With our DFT code (LDA, charged gate), we obtain for Cl|Si1Ge4Si1|NC at −2% strain with 19×10¹² electrons per cm² a V_gate of 1.07 V and a capacitance-equivalent SiO₂ thickness of 1.48 nm. Calculations on H|Si5|Cl at −0.2% strain with 16.5×10¹² holes per cm² with Quantum ESPRESSO (PBE, charged gate) yield a V_gate of -1.41 V and a capacitance-equivalent SiO₂ thickness of 1.79 nm. With Quantum ESPRESSO (PBE, charged gate), we obtain for H|Ge2|CH3 at −2.5% strain with 12×10¹² holes per cm² a V_gate of -0.554 V and a capacitance-equivalent SiO₂ thickness of 1.71 nm. Calculations on H|Si3|H with 10×10¹² electrons per cm² with Quantum ESPRESSO (PBE, charged gate) yield a V_gate of 1.67 V and a capacitance-equivalent SiO₂ thickness of 1.72 nm. With our DFT code (LDA, rigid bands), we obtain for NC|Si2Ge2|H at −1% strain with 15×10¹² electrons per cm² a V_gate of -2.08 V and a capacitance-equivalent SiO₂ thickness of 1.77 nm. Calculations on Cl|Ge1Si2Ge2|H at −1% strain with 9×10¹² electrons per cm² with our DFT code (LDA, charged gate) yield a V_gate of -0.480 V and a capacitance-equivalent SiO₂ thickness of 1.61 nm. With our DFT code (LDA, rigid bands), we obtain for CH3|Ge2Si1|H at −0.48% strain with 6×10¹² electrons per cm² a V_gate of 1.95 V and a capacitance-equivalent SiO₂ thickness of 1.89 nm.